Computed values

crystal	space group	method	remark	mixing energy relative to V and Hf in the Im-3m structure [meV atom⁻¹]
HfV	Pm-3m	PBEsol+SOC	doubtful: it includes the strain energy of another functional's geometry	131.1
cubic HfV3	Fm-3m, No. 225	r2SCAN	doubtful: the cell and its end members may not have kept one structure	135.8